Computed values

Within TM, Bi2 Ni1 O8 Pt1 in P2/m, no. 10 is found to have a near-Fermi-level density of states (DOS, window half-width ≈ 0.4 eV) of 0.210 states/eV per atom, an electron spin polarization in an energy window around EF of 2.77 % and a largest single-site spin moment (m_max) of 1.409 Bohr magnetons.

Bi4 Hf3 Ti1 in Pmmn, no. 59 was studied in rVV10, where its near-Fermi-level density of states (DOS, window half-width ≈ 0.4 eV) equals 0.915 states/eV per atom.

Within DFT-r2SCAN, a palladium dopant on a platinum site in Fe3 Pt1 in Pm-3n, no. 223 (substitution level 1/8) is found to have a near-Fermi-level density of states (DOS, window half-width ≈ 0.4 eV) of 0.510 states/eV per atom, an electron spin polarization in an energy window around EF of -50.66 %, a total spin magnetic moment of the cell of 72.92 Bohr magnetons and a largest single-site spin moment (m_max) of 2.957 Bohr magnetons.

A neutral barium vacancy defect in Au5 Ba2 Ge3 in P-4m2, no. 115 (supercell size: 30 atoms) was studied in DFT-HSE06, where its near-Fermi-level density of states (DOS, window half-width ≈ 0.4 eV) equals 0.308 states/eV per atom.

Within vdW-DF2, an antimony dopant on a sulfur site (site 1 of 4) in 6R-TaS2 (substitution level 1/16) (remark: doubtful: the cells may differ in a second way, such as a distortion that only some of them made, so their differences needn't come from the stated change) is found to have a near-Fermi-level density of states (DOS, window half-width ≈ 0.4 eV) of 0.538 states/eV per atom.

A zinc dopant on an aluminum site in tetragonal Pt3Al in P4/mbm, no. 127 (25% Zn substitution) was studied in DFT-r2SCAN, where its near-Fermi-level density of states (DOS, window half-width ≈ 0.4 eV) equals 0.585 states/eV per atom.

Within DFT-PBEsol, a neutral Mg vacancy in Mg3PtPd2Zn3 in P-62m (27-atom cell) is found to have a near-Fermi-level density of states (DOS, window half-width ≈ 0.4 eV) of 0.342 states/eV per atom.

Pd8 Pt2 Sn1 in P-1, no. 2 was studied in DFT-HSE06, where its near-Fermi-level density of states (DOS, window half-width ≈ 0.4 eV) equals 0.813 states/eV per atom.

Within HISS, a neutral copper-on-palladium antisite (site 1 of 3) in Cu1 O6 Pd3 in R3, no. 146 (supercell size: 40 atoms) is found to have a near-Fermi-level density of states (DOS, window half-width ≈ 0.4 eV) of 0.310 states/eV per atom.

Within DFT-HSE06, a carbon dopant on an oxygen site in Ba1 K1 O6 Ta2 in I4/mmm, no. 139 (substitution level 1/18) is found to have a near-Fermi-level density of states (DOS, window half-width ≈ 0.4 eV) of 0.100 states/eV per atom.

Within mBEEF, Sc substituting for Sn in NiAs-type SnCu in P63/mmc (1 in 16) is found to have a near-Fermi-level density of states (DOS, window half-width ≈ 0.4 eV) of 0.343 states/eV per atom.

Within r²SCAN+rVV10, As3 Mg4 in I-43d, no. 220 is found to have a near-Fermi-level density of states (DOS, window half-width ≈ 0.4 eV) of 0.489 states/eV per atom.

Co2 Cu5 in Immm, no. 71 was studied in HISS, where its near-Fermi-level density of states (DOS, window half-width ≈ 0.4 eV) equals 0.224 states/eV per atom, its electron spin polarization in an energy window around EF equals -10.69 % and its largest single-site spin moment (m_max) equals 1.931 Bohr magnetons.

Within DFT-PBEsol, a neutral Al interstitial in BaAuAl6 in P4/mmm (32-atom cell) is found to have a near-Fermi-level density of states (DOS, window half-width ≈ 0.4 eV) of 0.278 states/eV per atom.

A neutral tin-on-silver antisite (site 1 of 2) in Ag2 Cu1 S4 Sn1 in I-4, no. 82 (supercell size: 32 atoms) was studied in DFT (LDA), where its near-Fermi-level density of states (DOS, window half-width ≈ 0.4 eV) equals 0.359 states/eV per atom.

A neutral gallium vacancy defect (site 2 of 3) in Ba2 Ga4 Pd1 Pt3 in C222, no. 21 (supercell size: 30 atoms) was studied in DFT-r2SCAN, where its near-Fermi-level density of states (DOS, window half-width ≈ 0.4 eV) equals 0.477 states/eV per atom.

Within DFT-HSE06, an arsenic dopant on a silicon site (site 1 of 3) in Ru6 Si5 Zn1 in C2/m, no. 12 (substitution level 1/10) is found to have a near-Fermi-level density of states (DOS, window half-width ≈ 0.4 eV) of 0.174 states/eV per atom.

Within DFT-PBEsol, a neutral aluminum-on-titanium antisite in Al1 Pt2 Sr1 Ti1 in I-4m2, no. 119 (supercell size: 25 atoms) is found to have a near-Fermi-level density of states (DOS, window half-width ≈ 0.4 eV) of 0.763 states/eV per atom.

Within HSE12, In4 Ir1 La1 in Pmma, no. 51 (remark: doubtful: the average over energy may be far from the value at the Fermi level itself, and can even change the other way) is found to have a near-Fermi-level density of states (DOS, window half-width ≈ 0.4 eV) of 0.306 states/eV per atom.

Within DFT-r2SCAN, a bismuth dopant on an antimony site (site 1 of 2) in Co1 Mn1 Sb1 in Fm-3m, no. 225 (substitution level 1/8) is found to have a near-Fermi-level density of states (DOS, window half-width ≈ 0.4 eV) of 0.422 states/eV per atom, an electron spin polarization in an energy window around EF of 20.43 %, a total spin magnetic moment of the cell of 35.86 Bohr magnetons and a largest single-site spin moment (m_max) of 4.136 Bohr magnetons.

C3 Nb2 Ta1 in C2/m, no. 12 was studied in r²SCAN+rVV10, where its near-Fermi-level density of states (DOS, window half-width ≈ 0.4 eV) equals 0.324 states/eV per atom.

Within DFT-HSE06, a neutral cobalt vacancy defect (site 3 of 3) in Co3 Ge8 Ni1 in C2, no. 5 (supercell size: 36 atoms) is found to have a near-Fermi-level density of states (DOS, window half-width ≈ 0.4 eV) of 0.236 states/eV per atom.

Within EV93, a scandium dopant on a hafnium site in Cu4 Hf2 Ni3 in C2/m, no. 12 (substitution level 1/8) is found to have a near-Fermi-level density of states (DOS, window half-width ≈ 0.4 eV) of 0.547 states/eV per atom.

In1 La1 Ni1 in P31m, no. 157 was studied in mBEEF, where its near-Fermi-level density of states (DOS, window half-width ≈ 0.4 eV) equals 0.689 states/eV per atom.